DFT results

Q: What does LAK with a full core hole on r2SCAN geometries give for an O atom (of a hydroxyl; neighbours Ga at 1.90 Å (which has 4 O), Ga at 1.90 Å (4 O); H at 0.969 Å; 0.97 Å from the defect) at interstitial H (charge +1; as a hydroxyl; nearest metals Ga at 2.5 Å, Ga at 2.5 Å, Ga at 2.8 Å, Zn at 3.1 Å and Zn at 3.3 Å) in non-crystalline Ga-Zn oxide of metal composition Ga:Zn = 5:1 (broadening width 1 eV, energies corrected to reproduce the experimental peak in ZnO) (remark: not checked against measurements; a learned potential made the glass)?
A: The peak cross-section of the O K-edge absorption (1st of 2 peaks) is 1.85 Mb and the peak cross-section of the O K-edge absorption (2nd of 2 peaks) is 1.04 Mb.